DFT results

Formula  Space group  Functional  Remark  Total energy with respect to the Cc structure [meV/atom]
zinc-blende Si₀.₅Ge₀.₅  -  PET-OMAD-S (machine-learned potential)  -  1.22
LiAsSe₂  C2/m  r2SCAN+D3(BJ)  doubtful: it includes the strain energy of another functional's geometry  17.80